Simulation summary

the indium aluminum antimonide InAlSb2 [P3m1, #156] was studied in HSE06, where its calculated VBM–CBM gap equals 1.1 eV. intermetallic Co3CuNi2 [P3m1, #156] (on the lattice of Co3PtNi2) was studied in PBEsol, where its magnetic moment equals 1.0 Bohr magnetons per atom. Within PBEsol, Cs2CuAuCl2Br4 [I4/mmm, #139] (-1% uniaxial strain along [100]) is found to have a m_e* of 0.26 m_e. Within r2SCAN, intermetallic Ta2Ni [I4/mmm, #139] is found to have a ρ_calc of 15.04 g cm⁻³, an avg. NN distance r_NN of 2.691 Å, a lattice constant a of 2.790 Å, a c-axis lattice parameter of 11.93 Å and an average of the 12 shortest interatomic distances from the Ni site of 2.724 Å.